First-principles data

Compound & Case & Functional & Remark & Result \\
\hline
Si(110), with one H on each top Si atom & reaction Si-H* + Hf(NEtMe)4 → Si-NEtMe* + HfH(NEtMe)3 (Hf(NEtMe)4 = tetrakis(ethylmethylamido)hafnium), 1.25 nm² cell & ωB97M-V//r²SCAN+rVV10 & r2SCAN+rVV10 missed its lab check on barriers; crowded by its periodic images; from a constrained structure, not a true saddle & activation barrier from the adsorbed state 1.33 eV \\
clean Ru(0001) & reaction HfCl4 → HfCl4* (between the inhibitors) at a full inhibitor layer of ethanol (bound by EtOH → C2H5O* + ½ H2; 5.7 per nm²), lateral cell area: 1.57 nm² & optB88-vdW//r²SCAN+rVV10 & not checked against measurements; the inhibitors move aside, over an unknown barrier; the top may be a constrained point on the way into the layer & activation barrier from the adsorbed state 0.25 eV \\
(110) face of tungsten with a half monolayer of atomic oxygen adsorbed in threefold hollow positions (2×1 periodicity) & MoCl5 adsorbed on a full inhibitor layer of aniline (bound by aniline → C6H6N* + ½ H2; 3.5 per nm²), less one molecule per cell,, 1.70 nm² supercell, gas pressure 10 Pa & transition-state theory on optB88-vdW//r²SCAN+rVV10 & not checked against measurements; with estimated vibrations & log10 of the fractional coverage of physisorbed or chemisorbed intact molecules in equilibrium with the gas at 400 °C, not counting reactions 0.0 \\
Cl-covered m-HfO$_{2}$($\bar{1}$11) (terminal: 2.3 nm⁻², bridging: 6.9 nm⁻²) & reaction Cl* + MoO2Cl2 → MoO2Cl3* (bound by one of its O in the place of that Cl), lateral cell area: 1.31 nm² & ωB97M-V//r²SCAN+rVV10 & not checked against measurements; includes the strain of a crowded layer & reaction energy from the separated reactants to the adsorbed products -0.32 eV \\
clean Cu(111) & reaction Ru(tmm)(CO)3 → Ru(tmm)(CO)2* + CO* (Ru(tmm)(CO)3 = tricarbonyl(trimethylenemethane)ruthenium) at a full inhibitor layer of 1-hexene (bound by BuCHCH2 → C6H11* + ½ H2; 2.7 per nm²), lateral cell area: 1.48 nm² & r²SCAN+rVV10 & the inhibitors move aside, over an unknown barrier & Bader partial charge on the reacting Ru atom in the transition-state structure 0.68 e; Bader partial charge on the reacting C atom in the transition-state structure 0.69 e \\
bare Mo(110) & reaction Mo(CO)6 → Mo(CO)5* + CO* at a full inhibitor layer of 3-hexyne (bound by hexyne → C6H9* + ½ H2; 3.3 per nm²), 1.54 nm² cell, gas at 10 Pa & transition-state theory on optB88-vdW//r²SCAN+rVV10 & not checked against measurements; an unconfirmed saddle; with estimated vibrations & log10 of the site-normalised net rate (s⁻¹) at 150 °C, parallel reactions not considered -20.1; log10 of the site-normalised net rate (s⁻¹) at 250 °C, parallel reactions not considered -17.0; log10 of the site-normalised net rate (s⁻¹) at 350 °C, parallel reactions not considered -14.8 \\
bare Ru(0001) versus hydroxylated rutile SnO2(110), with 4.7 terminal OH and 4.7 bridging OH per nm² & initial uptake of bis(cyclopentadienyl)ruthenium with no inhibitor, precursor at 10 Pa & transition-state theory on optB88-vdW//r²SCAN+rVV10 (no better than guessing on published processes) & r2SCAN+rVV10 missed its lab check on sticking probabilities; first steps on ideal surfaces, not a film's selectivity; this approach missed its lab check on selectivity; uptake on Ru(0001) may be too high & log10 of the Ru(0001)/SnO$_{2}$ uptake rate ratio at 150 °C 18.0; log10 of the Ru(0001)/SnO$_{2}$ uptake rate ratio at 250 °C 14.4; log10 of the Ru(0001)/SnO$_{2}$ uptake rate ratio at 350 °C 12.0 \\
Cu2O(100) with 5.6 bridging OH per nm² (a model of copper's native oxide) & reaction O-[C6H11]* + Ru(EtCp)2 → O-Ru(EtCp)* + [C6H11]EtCp (Ru(EtCp)2 = bis(ethylcyclopentadienyl)ruthenium) at a full inhibitor layer of 3-hexyne (bound by hexyne + H* → C6H11*; 2.8 per nm²), less one molecule per cell,, 1.43 nm² cell, gas at 10 Pa & transition-state theory on HSE06-D3(BJ)//r²SCAN+rVV10 & not checked against measurements; from a constrained structure, not a true saddle; with estimated vibrations & base-10 logarithm of the unimolecular rate constant from the adsorbed state in s⁻¹ at 250 °C -30.7 \\
amorphous Ta$_{2}$O$_{5}$ surface with an OH density of 4.7 nm⁻² and chemisorbed O-Ru(EtCp)* formed when Ru(EtCp)(dmpd) reacts at O-H* and releases Hdmpd & H2 adsorbed, lateral cell area: 1.27 nm² & transition-state theory on rev-vdW-DF2//r²SCAN+rVV10 & not checked against measurements; a bond of the adsorbed molecule is much longer than in the gas; one patch of a glass that a learned potential made; the precursor's own reaction is doubtful; the slab has a lower form & E$_{a}$(molecular desorption, 250 °C) in the Arrhenius rate law 0.29 eV; log10(k$_{des}$/s⁻¹) for molecular desorption at 150 °C 12.0; log10(k$_{des}$/s⁻¹) for molecular desorption at 250 °C 12.7 \\
bare Co(0001) & (1,3-cyclohexadiene)(p-cymene)ruthenium adsorbed, 1.47 nm² cell, gas at 10 Pa & transition-state theory on rev-vdW-DF2//r²SCAN+rVV10 & this method missed its lab check on desorption; a lower, reacted state exists & log10 of the fractional coverage of physisorbed or chemisorbed intact molecules in equilibrium with the gas at 250 °C, not counting reactions -3.4 \\
uncovered cubic TaN(100) in a distorted form & reaction Mo(PhEt)2 → C16H19Mo* + H* (by C-H scission, with the H going to the surface's N; Mo(PhEt)2 = bis(ethylbenzene)molybdenum), lateral cell area: 1.54 nm² & RPBE//r²SCAN+rVV10 & r2SCAN+rVV10 missed its lab check on barriers; a higher saddle may lie on the way; a structure isn't fully relaxed; its electronic state is in doubt; the ideal slab's distortion is peculiar to this cell & energy of the transition state with respect to the separated reactants 1.83 eV \\
disordered RuO$_{2}$/Ru(0001) with 3.8 OH nm⁻², a stand-in for ruthenium's native oxide & reaction MoCl5 → MoCl4* + Cl* at a full inhibitor layer of aniline (bound by aniline + OH* → C6H6N* + H2O; 3.8 per nm²), 1.57 nm² supercell, gas pressure 10 Pa & transition-state theory on optB88-vdW//r²SCAN+rVV10 & not checked against measurements; from a constrained structure, not a true saddle; its electronic state is in doubt; one patch of a glass that a learned potential made; the adsorbed precursor is ionized, so this holds only at about one per cell; the product can fall back, so it assumes a further step that takes 1 s; the top may be a constrained point on the way into the layer; with estimated vibrations & log10 of the site-normalised net rate (s⁻¹) at 250 °C, parallel reactions not considered -6.8; log10 of the site-normalised net rate (s⁻¹) at 400 °C, parallel reactions not considered -8.6; log10 of the site-normalised net rate (s⁻¹) at 550 °C, parallel reactions not considered -9.6 \\
α-cristobalite SiO2(101) with 4.9 NH2 per nm² & reaction N-H* + HfCp(NMe2)3 → N-Hf(NMe2)3* + CpH (HfCp(NMe2)3 = (cyclopentadienyl)tris(dimethylamido)hafnium), 1.63 nm² cell, gas at 10 Pa & transition-state theory on rev-vdW-DF2//r²SCAN+rVV10 & this method missed its lab check on sticking probabilities; a higher saddle may lie on the way; a lower path may exist; the slab has a lower form; the surface is metastable, as it has a lower form; with estimated vibrations & base-10 logarithm of the unimolecular rate constant from the adsorbed state in s⁻¹ at 250 °C -4.1 \\
Si$_{0.5}$Ge$_{0.5}$(100)(2×1) at 1 ML H coverage (one H on each dimer atom) & RuO4 adsorbed, lateral cell area: 1.22 nm² & r²SCAN+rVV10 & a lower, reacted state exists; one random arrangement of the alloy & change in the cell's dipole moment on adsorption (positive if its positive end points outward) -0.37 e Å; zero-point vibrational energy correction to E$_{ads}$ 0.00 eV; ΔS$_{ads}$ (harmonic, 250 °C, 1 bar) -135 J/(mol K) \\
TiN(100) (clean surface) & reaction [C5H7N2]* + Ru(tmm)(CO)3 → [C5H7N2]Ru(tmm)(CO)2* + CO (Ru(tmm)(CO)3 = tricarbonyl(trimethylenemethane)ruthenium) at a full inhibitor layer of 1,3-dimethylimidazol-2-ylidene (bound by IMe → C5H7N2* + ½ H2; 3.4 per nm²), lateral cell area: 1.78 nm² & optB88-vdW//r²SCAN+rVV10 & not checked against measurements; from a constrained structure, not a true saddle & energy of the transition state with respect to the separated reactants 3.24 eV \\
a-Si$_{2}$N$_{2}$O with mixed termination (1.7 NH$_{2}$ + 3.4 OH + 3.4 NH per nm²) & bis(ethylbenzene)molybdenum adsorbed, 1.18 nm² supercell, gas pressure 10 Pa & transition-state theory on r²SCAN+rVV10 & not checked against measurements; one patch of a glass that a learned potential made; the slab has a lower form & log10 of the fractional coverage of physisorbed or chemisorbed intact molecules in equilibrium with the gas at 250 °C, not counting reactions -5.7 \\